DFT results

Crystal; Symmetry; Functional; Remark; E_f [eV atom⁻¹]
Mg4ZnSSeTe3; Cm; r2SCAN meta-GGA; -; -1.09
Ti3Mo5; P-4m2; HSE06 hybrid DFT; doubtful: it includes the strain energy of another functional's geometry; -0.04
Ti3Zr3Au2; R32; r2SCAN meta-GGA; -; -0.36
Zr4Mo; I4/m; HSE06 hybrid DFT; doubtful: it includes the strain energy of another functional's geometry; 0.01
Ba2La2AgAuSe2Te4; Amm2; DFT (PBEsol); -; -1.42
LaAlSn; P-6m2; HSE06 hybrid DFT; -; -0.71
Sc2BiAsO6; R3m; r²SCAN+D3(BJ); -; -2.55
BaGa2S2Se2; Cccm; DFT-LDA; doubtful: it includes the strain energy of another functional's geometry; -1.17